First-principles data

Compound	Case	Method	Remark	Result
Sc in place of one Ti atom 4.6 Å below the Si/Ti-terminated C54-TiSi2(131) surface	axes a < b < c	rev-vdW-DF2	this method missed its lab check on pure metals	substitution energy of Sc for Ti relative to bulk Sc and bulk Ti 0.64 eV
one niobium atom incorporated on the rhodium sublattice of RhAl at 4.3 Å below the Al/Rh-terminated (110) face	-	rev-vdW-DF2	this method missed its lab check on pure metals	substitution energy of Nb for Rh relative to bulk Nb and bulk Rh 3.23 eV
one Ag atom filling a single Ni vacancy 1.4 Å beneath the Al-terminated (100) facet of NiAl	-	rev-vdW-DF2	this method missed its lab check on pure metals; the clean slab may be magnetic; metastable, as a structure with a displaced host atom lies lower	formation energy of substitutional Ag on the Ni site, referenced to solid Ag and ferromagnetic solid Ni 1.55 eV
Mo substituting for one N atom 4.8 Å below the N-terminated (10-11) surface of TaN in the ε phase	molybdenum relaxes away from the ideal site	BEEF-vdW on rescaled rev-vdW-DF2 geometries	the same calculation in rev-vdW-DF2 missed its lab check on pure metals; metastable, as a structure with a displaced host atom lies over 1 eV lower	E_f(Mo_N) with μ_Mo from bulk Mo and μ_N = E(NH₃, g) − 3/2 E(H₂) 8.65 eV
one Ir atom filling a single Mo vacancy 0.6 Å beneath the Si-terminated (110) facet of Mo₃Si	-	r2SCAN+rVV10 on rescaled rev-vdW-DF2 geometries	the same calculation in rev-vdW-DF2 missed its lab check on pure metals	substitution energy of Ir for Mo relative to bulk Ir and bulk Mo -0.06 eV; impurity segregation energy, E(this site) − E(same site type 4.1 Å deep) -0.79 eV
single Si_Ti antisite 0.8 Å beneath the mixed Si/Ti-terminated (210) surface of TiSi	cell axes ordered b < c < a	rev-vdW-DF2	this method missed its lab check on pure metals	substitution energy of Si for Ti relative to bulk Si and bulk Ti 2.77 eV; impurity segregation energy, E(this site) − E(same site type 5.1 Å deep) -1.11 eV
In on Ni's site in amorphous Ni55W45	mean over sites	RPBE on r2SCAN geometries	not checked against measurements; a learned potential made the glass	E_sub (vs. bulk In and bulk Ni) 1.44 eV
one Zr-for-Si substitution 5.1 Å deep in PtSi(011) with Si termination	indices refer to a cell with b < a < c	r2SCAN+rVV10 on rescaled rev-vdW-DF2 geometries	the same calculation in rev-vdW-DF2 missed its lab check on pure metals	substitution energy of Zr for Si relative to bulk Zr and bulk Si 0.28 eV
substitutional rhodium impurity on a host site 4.0 Å below the stepped (321) face of molybdenum	-	BEEF-vdW on rescaled rev-vdW-DF2 geometries	the same calculation in rev-vdW-DF2 missed its lab check on pure metals	substitution energy of Rh for Mo relative to bulk Rh and bulk Mo 0.47 eV
In at an Zr site in a-Ni₅₀Zr₅₀	average over sites	r²SCAN	not checked against measurements; a learned potential made the glass; only 2 sites gave a value	E_sub (vs. bulk In and bulk Zr) -0.23 eV
one Ge atom filling a single Si vacancy 2.1 Å beneath the Sc-terminated (010) facet of ScSi	axis convention c < a < b	BEEF-vdW on rescaled rev-vdW-DF2 geometries	the same calculation in rev-vdW-DF2 missed its lab check on pure metals; run without spin, though it may be magnetic	substitution energy of Ge for Si relative to bulk Ge and bulk Si 0.11 eV
Mg in place of one Si atom 3.8 Å below the Co/Si-terminated CoSi2(110) surface	-	r2SCAN+rVV10 on rescaled rev-vdW-DF2 geometries	the same calculation in rev-vdW-DF2 missed its lab check on pure metals	substitution energy of Mg for Si relative to bulk Mg and bulk Si 1.45 eV
one zirconium atom incorporated on the silicon sublattice of NiSi at 0.3 Å below the Ni/Si-terminated (111) face	indices refer to a cell with b < a < c	r2SCAN+rVV10 on rescaled rev-vdW-DF2 geometries	the same calculation in rev-vdW-DF2 missed its lab check on pure metals	substitution energy of Zr for Si relative to bulk Zr and bulk Si -0.61 eV; impurity segregation energy, E(this site) − E(same site type 4.9 Å deep) -1.28 eV
Si-terminated MnP-type RhSi(011) with one Si atom replaced by Sc at a depth of 4.2 Å	indices refer to a cell with b < a < c	r2SCAN+rVV10 on rescaled rev-vdW-DF2 geometries	the same calculation in rev-vdW-DF2 missed its lab check on pure metals	substitution energy of Sc for Si relative to bulk Sc and bulk Si 1.08 eV
Zr in place of one Ru atom 4.4 Å below the Ru(10-11) surface	-	rev-vdW-DF2	this method missed its lab check on pure metals	substitution energy of Zr for Ru relative to bulk Zr and bulk Ru -0.43 eV
In at an Nb site in a-NbN	average over sites	PBEsol on r2SCAN geometries	not checked against measurements; a learned potential made the glass	E_sub (vs. bulk In and bulk Nb) 3.52 eV
P on Ni's site in amorphous Ni60Nb40	mean over sites	r²SCAN	not checked against measurements; a learned potential made the glass; only 2 sites gave a value	E_sub (vs. bulk P and bulk Ni) -1.52 eV
Li at an Ti site in a-Ti₃₈B₂₅N₃₇	average over sites	PBEsol on r2SCAN geometries	not checked against measurements; a learned potential made the glass	E_sub (vs. bulk Li and bulk Ti) 1.52 eV
one zirconium atom incorporated on the silicon sublattice of CoSi at 4.4 Å below the Co/Si-terminated (100) face	-	r2SCAN+rVV10 on rescaled rev-vdW-DF2 geometries	the same calculation in rev-vdW-DF2 missed its lab check on pure metals; the slab may have a lower magnetic state; the clean slab may be magnetic	substitution energy of Zr for Si relative to bulk Zr and bulk Si 1.68 eV
Zn on Ru's site in amorphous Ru50Ta50	mean over sites	RPBE on r2SCAN geometries	not checked against measurements; a learned potential made the glass; only 2 sites gave a value	E_sub (vs. bulk Zn and bulk Ru) 0.26 eV
Na on Nb's site in amorphous Ni60Nb40	mean over sites	RPBE on r2SCAN geometries	not checked against measurements; a learned potential made the glass; only 2 sites gave a value	E_sub (vs. bulk Na and bulk Nb) 2.16 eV
palladium replacing one host atom in the outermost plane of the rhodium (100) surface	-	r2SCAN+rVV10 on rescaled rev-vdW-DF2 geometries	the same calculation in rev-vdW-DF2 missed its lab check on pure metals	substitution energy of Pd for Rh relative to bulk Pd and bulk Rh -0.30 eV; impurity segregation energy, E(this site) − E(same site type 3.7 Å deep) -0.59 eV
substitutional Zr impurity at a lattice site 3.9 Å beneath the (100) surface of Pd	-	rev-vdW-DF2	this method missed its lab check on pure metals	substitution energy of Zr for Pd relative to bulk Zr and bulk Pd -3.96 eV
Ge on Zr's site in amorphous Cu50Zr50	mean over sites	PBEsol on r2SCAN geometries	not checked against measurements; a learned potential made the glass; only 1 site gave a value	E_sub (vs. bulk Ge and bulk Zr) -0.40 eV